{"formula": "a free-standing (100) film of 4 cation layers cut from antipolar orthorhombic (Pbca) ZrO2", "case": "indexed on a 10.1 × 5.3 × 5.1 Å cell, bare", "xc": "one-shot HSE06 on r²SCAN+rVV10 orbitals and geometries", "remark": "not checked against measurements", "surface energy (mean of both faces) [J/m²]": 1.75, "energy relative to the bulk monoclinic (P21/c) phase [meV per cation]": 784.4, "energy of the crystal that it was cut from relative to the bulk monoclinic (P21/c) phase [meV per cation]": 54.5}
{"formula": "isolated slab with 6 metal-atom layers built from bulk ferroelectric Pca21 HfO₂ in the (010) orientation", "case": "top and bottom surfaces each with 2 adsorbed HF per 26 Å² cell, polar direction c", "xc": "PBEsol on r²SCAN+rVV10 geometries", "remark": "not checked against measurements", "surface energy (mean of both faces, relative to the crystal and free HF at 0 K) [J/m²]": -0.82, "energy relative to the bulk monoclinic (P21/c) phase and free HF at 0 K [meV per cation]": -163.6, "energy of the crystal that it was cut from relative to the bulk monoclinic (P21/c) phase [meV per cation]": 60.0, "energy change from the bare film (per HF taken up, negative if favorable) [eV]": -2.244}